Calculated properties

GW (G₀W₀@PBE) gives tetragonal Ba2ZrHfO6 (P4/mmm) a calculated smallest direct gap of 4.842 eV.

LDA gives CsCdClI2 (Pmmm) (-0.5% biaxial strain in the (010) plane) a calculated smallest direct gap of 1.524 eV.

mBJ gives tetragonal Cd2TeSe (P-4m2) a calculated smallest direct gap of 1.586 eV.

PBE0@PBE gives orthorhombic MgCdZn2O4 (Amm2) (+2% strain along [100], no Poisson relaxation) a calculated smallest direct gap of 2.960 eV.

PBE+D3(BJ) gives orthorhombic GeCP2H5I3 (Amm2) (constrained to the SnCP2H5I3 lattice) a calculated smallest direct gap of 1.078 eV.

LDA gives Sr2BiTaO6 (Pmm2) (at 2 GPa) a calculated smallest direct gap of 2.150 eV.

GW (G₀W₀@PBE) predicts that magnesite (MgCO3) (R-3c) has a calculated smallest direct gap of 8.772 eV.

PBEsol0 gives Y2ScAlO6 (P-6m2) (at 9 GPa) a calculated smallest direct gap of 5.633 eV.

B3LYP gives Ge2HfN4 (Cc) (+1.5% biaxial strain in the (100) plane, other dimensions held) a calculated smallest direct gap of 3.057 eV.

HSEsol predicts that orthorhombic HfTi3O8 (Cmmm) has a calculated smallest direct gap of 3.567 eV.

HSE06 predicts that Si5Ge3 (P-43m) (at 0.5 GPa) has a calculated smallest direct gap of 1.033 eV.

r2SCAN gives a two-dimensional (2D) nanosheet of GeBiSbTe4 a calculated smallest direct gap of 1.102 eV.